Computed values

| formula | space group | system | method | result | expt. |
|---|---|---|---|---|---|
| LiScS2 | R-3m | - | GGA-PBEsol | lattice constant a 3.648 Å; lattice constant c 17.99 Å | a = 3.687, c = 18.318 Å (α-NaFeO2 type) |
| fluorite-type nickel disilicide | - | - | GGA-PBEsol | lattice constant a 5.403 Å; density 4.836 g/cm³; mean distance to the nearest neighbour 2.340 Å; mean distance from Ni to its 8 nearest neighbours 2.340 Å | a = 5.41 Å (C1 (CaF2 type)), density 4.803 g/cm³ (cubic) |
| ScGaO3 | #12 | - | GGA-PBE | lattice constant a 12.95 Å; lattice constant b 3.194 Å; lattice constant c 6.005 Å; density 4.453 g/cm³; mean distance to the nearest neighbour 1.908 Å; β of the conventional cell 102.4 ° | - |
| ordered Cd0.5Hg0.5Se0.5Te0.5 | #160 | - | GGA-PBEsol | lattice constant a 4.468 Å; lattice constant c 21.87 Å | - |
| AlGa2As3 | #156 | - | GGA-PBE | lattice constant a 4.072 Å; lattice constant c 9.965 Å | - |
| ilmenite-type zinc metatitanate | #148 | - | GGA-PBE | lattice constant a 5.123 Å; lattice constant c 14.05 Å; density 5.030 g/cm³; mean distance to the nearest neighbour 1.917 Å; mean distance from Zn to its 6 nearest neighbours 2.151 Å | a = 5.077, c = 13.92 Å (ecandrewsite (ilmenite type), powder), density 5.12 g/cm³ (298 K) |
| Ge5SiAsP5 | - | sulfur-for-phosphorus substitution (SP) (site 2 of 5) in a sheet, with 20% sulfur | GGA-PBE | lattice constant a 3.640 Å; lattice constant b 22.92 Å; height between the outermost atoms 4.836 Å; mean distance from the doped site to its 3 nearest neighbours 2.511 Å; change in area per atom 6.261 % | - |
| ordered In0.5Ga0.5P | #156 | - | GGA-PBE | lattice constant a 4.040 Å; lattice constant c 6.675 Å; density 4.337 g/cm³; mean distance to the nearest neighbour 2.437 Å; shortest distance between two atoms 2.387 Å | - |
| ordered Sn0.5Si0.5O2 | #31 | - | GGA-PBEsol | lattice constant a 2.963 Å; lattice constant b 9.105 Å; lattice constant c 4.429 Å; density 5.859 g/cm³; mean distance to the nearest neighbour 1.861 Å; shortest distance between two atoms 1.770 Å | - |
| Y3Sc4N7 | #12 | - | GGA-PBEsol | lattice constant a 10.88 Å; lattice constant b 3.292 Å; lattice constant c 9.847 Å | - |
| In2Ga2NAs3 | Pm | Sn substituting for Ga (next to 2 N), 25% Sn | GGA-PBEsol | lattice constant a 6.540 Å; lattice constant b 3.998 Å; lattice constant c 6.904 Å; mean distance from the doped site to its 2 nearest neighbours 2.426 Å; change in volume per atom 3.716 % | - |
| ordered Li2MgSi0.5Sn0.5 | #35 | bismuth-for-tin substitution (BiSn), substitution level 1/4 | GGA-PBEsol | lattice constant a 9.164 Å; lattice constant b 9.155 Å; lattice constant c 6.686 Å; mean distance from the doped site to its 14 nearest neighbours 3.115 Å; change in volume per atom 1.326 % | - |
| Sn2InAu | #99 | silver-for-gold substitution (AgAu), with 12.5% silver | GGA-PBEsol | lattice constant a 3.303 Å; lattice constant c 8.544 Å; mean distance from the doped site to its 8 nearest neighbours 3.025 Å; change in volume per atom 0.061 % | - |
| GeSb2Se4 | #160 | - | rVV10 | lattice constant a 4.088 Å; lattice constant c 39.49 Å | - |
| InNi2Sb | #31 | - | GGA-PBE | lattice constant a 3.814 Å; lattice constant b 6.148 Å; lattice constant c 5.815 Å; density 8.622 g/cm³; mean distance to the nearest neighbour 2.574 Å; shortest distance between two atoms 2.509 Å | - |
| Sn5CdS6 | #6 | aluminum-for-tin substitution (AlSn) (site 3 of 5), substitution level 1/10 | rVV10 | lattice constant a 6.055 Å; lattice constant b 4.039 Å; lattice constant c 12.23 Å; mean distance from the doped site to its 3 nearest neighbours 2.313 Å; change in volume per atom -1.500 % | - |